Simulation summary

orthorhombic Ag2HgSnTe2Se2 (Fmm2), p-type carriers by r2SCAN with spin–orbit coupling (remark: The undoped crystal's own electrons and holes change the coefficient by 10 μV/K or more up to 10¹⁹ per cm³ at 300 K, up to 10²⁰ at 600 K and up to 10²⁰ at 900 K, and the second set's often at heavier doping and lower temperature too. Those values, of which some even have their sign reversed, hang on the overlap, and on giving electrons and holes the same relaxation time. r2SCAN can close a real gap. HSE06 gives these bands a gap of 0.12 eV) → Seebeck coefficient (1e+18 cm⁻³ doping, 300 K) -12 μV/K, Seebeck coefficient (1e+19 cm⁻³ doping, 300 K) 97 μV/K, Seebeck coefficient (1e+20 cm⁻³ doping, 300 K) 103 μV/K, Seebeck coefficient (1e+21 cm⁻³ doping, 300 K) 55 μV/K
monoclinic GeAsTe3 (P21/m), 300 K by r2SCAN+rVV10 → wavenumber below which modes carry 50% of the heat in a polycrystal with 100 nm grains 34 cm⁻¹, wavenumber below which modes carry 90% of the heat in a polycrystal with 100 nm grains 129 cm⁻¹